Simulation summary

Compound	Case	Method	Bader charge of the Ru atom in charge state +4 [e]	Bader charge of the Ru atom in charge state +3 [e]	Bader charge of the Ru atom in charge state +2 [e]	Bader charge of the Ru atom in charge state +1 [e]	Bader charge of the Ru atom in charge state 0 [e]	Bader charge of the Ru atom in charge state -1 [e]
rutile magnesium difluoride	interstitial Ru	DFT (r2SCAN)	2.23	1.81	1.19	0.61	-0.02	-0.68